a test of r2SCAN's magnetic order (no splitting calculated) run on E-type Gd2Si2O7 (space group Pnma, no. 62) (remark: not an altermagnet, but too close in energy to one to be ranked) finished: average altermagnetic spin splitting (HSE06) = 0.000 eV
r2SCAN+U run on Bi6Fe4O15 (space group P1, no. 1) finished: maximum local moment m_max = 3.79 Bohr magnetons, magnetization = 0.00 T, E(lowest non-FM order) − E(FM) = -106 meV per magnetic atom
r²SCAN run on Cr2ZrGeSe6 (space group Fdd2, no. 43) finished: maximum local moment m_max = 2.95 Bohr magnetons, magnetization = 0.30 T, E(lowest non-FM order) − E(FM) = 19 meV per magnetic atom
r²SCAN run on Y3MgSn2 (space group P42/mmc, no. 131) (remark: the magnetic order is undecided) finished: magnetization M = 0.05 Bohr magnetons per atom
r2SCAN+rVV10 run on Cu3In3Ga2P2S6 (space group I-42m, no. 121) finished: calculated bandgap energy = 0.77 eV
r2SCAN+rVV10 run on NiAlAsSe (space group P3m1, no. 156) finished: formation energy = -0.55 eV per atom
r2SCAN+U run on YNi2F7 (space group P21/c, no. 14) finished: magnetization M = 0.00 Bohr magnetons per atom
r²SCAN run on (101)-oriented MnRuIrBe surface (space group P4mm, no. 99) finished: surface energy = 2.60 J m⁻²